* Ag4S3O3 (P1), -1% biaxial strain parallel to (100): LAK calculated bandgap 0.37 eV
* Cd3Hg2Zn3S8 (P3m1): r²SCAN atomic volume 23.3 Å3/atom
* SrInBi (P3m1): WC softest optical mode frequency at q = 0 (negative if unstable) 93.61 cm⁻¹
* Ba2RuTlO6 (Fm-3m): rSCAN (remark: not the ground state; doubtful: it includes the strain energy of another functional's geometry) enthalpy of formation -1.95 eV per atom
* Mg2Zn3S4Te (R3m): r²SCAN a 3.975 Å, cell parameter along the c axis 49.54 Å, ρ_calc 3.679 g/cc, ⟨d_NN⟩ 2.395 Å
* In2Al2NSb3 (P-4m2): GGA-PBEsol (remark: without LO-TO splitting) highest optical phonon frequency at Γ 342 cm⁻¹
* Sc2GeSe (R-3m): vdW-DF3-opt1 atomic volume 20.1 Å3/atom
* ZnSnS3 (R-3): SevenNet-0 (machine-learned potential) (remark: doubtful: it relaxed to a cell whose proportions differ from the given one's by over 8%) softest optical mode frequency at q = 0 (negative if unstable) 57.26 cm⁻¹